Simulation summary

At the DFT (r2SCAN) level, BaPd3Rh4O12 (space group Im-3) shows a permittivity at 633 nm (ε1) of 8.2 and a permittivity at 633 nm (ε2) of 6.6.
According to DFT (r2SCAN), Sc2Cu4Zn5 (space group Fmmm) has a permittivity at 633 nm (ε1) of -10 and a permittivity at 633 nm (ε2) of 19.